formula  symmetry  functional  lightness in the CIE L*a*b* color space  color coordinate a*  b* coordinate in CIELAB colour space  CIELAB chroma
Ni<sub>2</sub>AgGa  No. 123  r²SCAN  80  1  9  9
Sr<sub>2</sub>MgSbO<sub>6</sub>  No. 225  r²SCAN  18  -5  -15  16
Ta<sub>6</sub>V<sub>7</sub>  No. 166  r²SCAN  82  0.00  0.00  0.00
BaYGa  No. 129  r²SCAN  77  -1  1  2